Calculated properties

Hf3O3N2 (Cmcm, No. 63) / r2SCANh / enthalpy of formation: -2.99 eV/atom
calcium-ferrite-type CaGa2O4 / DFT (r2SCAN) / enthalpy of formation: -2.45 eV/atom
TiOs3B8 (titanium osmium boride) (P63/mmc, No. 194) / DFT (r2SCAN) / enthalpy of formation: -0.38 eV/atom
Cu2CdO4 (I41/a) / DFT (r2SCAN) / enthalpy of formation: -0.87 eV/atom
alpha-lithium oxide / DFT (r2SCAN) / enthalpy of formation: -1.98 eV/atom [lab value: formation enthalpy -596 kJ/mol (298 K)]
HgZn2Sb3 (P21/c) / DFT (r2SCAN) / enthalpy of formation: -0.02 eV/atom
Sr4Ir6O19 (I23) / DFT (r2SCAN) / enthalpy of formation: -1.56 eV/atom
Ga3GeCN3 (Pmn21) / DFT (r2SCAN) / enthalpy of formation: -0.32 eV/atom
ScMoB4 (scandium molybdenum boride) (Pbam, No. 55) / DFT (r2SCAN) / enthalpy of formation: -0.66 eV/atom
Cu(NH2)2 (C2/m, No. 12) / r2SCAN+rVV10 / enthalpy of formation: -0.10 eV/atom
KAlV3O8 (potassium aluminum vanadium oxide) (Cm, No. 8) / r2SCAN+U / enthalpy of formation: -2.63 eV/atom
Ca9Zr5Sn4N18 (calcium zirconium tin nitride) (C2/m, No. 12) / r2SCAN+rVV10 / enthalpy of formation: -1.29 eV/atom
ScNb3O6 (scandium niobium oxide) (P-62m, No. 189) / DFT (r2SCAN) / enthalpy of formation: -2.93 eV/atom
ordered In0.4Al0.6As (Imm2, No. 44) / r2SCANh / enthalpy of formation: -0.55 eV/atom
YB2C2 (P4/mbm, No. 127) / DFT (r2SCAN) / enthalpy of formation: -0.53 eV/atom
ZrPdPt2 intermetallic (Cmcm, No. 63) / DFT (r2SCAN) / enthalpy of formation: -1.05 eV/atom
Ca2YTe3 (calcium yttrium telluride) (P4/nmm, No. 129) / r2SCAN+rVV10 / enthalpy of formation: -1.79 eV/atom
BaPtSi3 (barium platinum silicide) (I4mm, No. 107) / DFT (r2SCAN) / enthalpy of formation: -0.64 eV/atom
KSc3Te4 (potassium scandium telluride) (R-3m, No. 166) / DFT (r2SCAN) / enthalpy of formation: -1.42 eV/atom
CuInGaPSe2 (Imm2, No. 44) / r2SCAN+rVV10 / enthalpy of formation: -0.49 eV/atom
Nb2NiSe6 (niobium nickel selenide) (P-3m1, No. 164) / vdW-DF-cx / enthalpy of formation: -0.69 eV/atom
CsAgSiTe3 (P2221, No. 17) / r2SCAN+rVV10 / enthalpy of formation: -0.40 eV/atom
ScNi2CuBe2 intermetallic (Cmmm, No. 65) / DFT (r2SCAN) / enthalpy of formation: -0.36 eV/atom
Ag2AuCrS4 (silver gold chromium sulfide) (Pbam, No. 55) / DFT (r2SCAN) / enthalpy of formation: -0.41 eV/atom